First-principles data

With HSE06, we obtain for the Ca4 P1 Sn1 (101) surface (P4/mmm) (12.3 Å thin film) (remark: doubtful: it includes the strain energy of another functional's geometry) a surface energy of 0.50 J/m2.

Calculations on Cs2 Se3 (Cmc2$_1$) with r²SCAN yield a mean electron effective mass of 0.53 m_e.